First-principles data

[r²SCAN + spin-orbit coupling] cubic antiperovskite AsCa3N, conduction electrons (remark: The undoped crystal's own electrons and holes change the coefficient by 10 μV/K or more up to 10¹⁸ per cm³ at 900 K, and the second set's often at heavier doping and lower temperature too. Those values hang on the gap, and on giving electrons and holes the same relaxation time. r2SCAN usually makes a gap too narrow. HSE06 gives these bands a gap of 1.44 eV): maximum S²σ/τ at 300 K = 5.6 ×10¹⁰ W/(m K² s), maximum S²σ/τ at 600 K = 15 ×10¹⁰ W/(m K² s), maximum S²σ/τ at 900 K = 28 ×10¹⁰ W/(m K² s)
[DFT (r2SCAN)] beta-O7P2Sn2: Sn-projected mean phonon frequency = 120 cm^-1, P-projected mean phonon frequency = 633 cm^-1, O-projected mean phonon frequency = 493 cm^-1
[DFT (r2SCAN)] LaNi2GeAs in P4/nmm: plasma energy ħω_p along a = 4.7 eV, ħω_p,c = 3.7 eV
[HSE06 + spin-orbit coupling] Ge3O8Sr2 in C2/m, conduction electrons: Seebeck coefficient (1e+18 cm⁻³ doping, 300 K) = -368 μV/K, Seebeck coefficient (1e+19 cm⁻³ doping, 300 K) = -181 μV/K, Seebeck coefficient (1e+20 cm⁻³ doping, 300 K) = -53 μV/K
[r²SCAN+rVV10] CdI2-type Te2Zr, for T = 300 K: κ-weighted median phonon group velocity for transport along the most conductive direction = 1.5 km s⁻¹, median lifetime of phonons carrying heat along the best-conducting direction = 18 ps
[r²SCAN + spin-orbit coupling] vanadium oxide (V2O5) in Pnma, conduction electrons: maximum S²σ/τ at 300 K = 9.3 ×10¹⁰ W/(m K² s), maximum S²σ/τ at 600 K = 16 ×10¹⁰ W/(m K² s), maximum S²σ/τ at 900 K = 17 ×10¹⁰ W/(m K² s)
[DFT (r2SCAN)] scandium tin niobium oxide (ScSnNbO6) in P42nm: Kurtz–Perry effective second-harmonic generation coefficient dKP = 2.63 pm/V, d_max for E(2ω) ∥ E(ω) = 3.29 pm/V, Miller δ = 0.047 pm/V
[r²SCAN + spin-orbit coupling] B2CaO8Si2 in P-1, hole-type charge carriers: Seebeck coefficient (1e+18 cm⁻³ doping, 900 K) = 760 μV/K, Seebeck coefficient (1e+19 cm⁻³ doping, 900 K) = 562 μV/K, Seebeck coefficient (1e+20 cm⁻³ doping, 900 K) = 364 μV/K, Seebeck coefficient (1e+21 cm⁻³ doping, 900 K) = 168 μV/K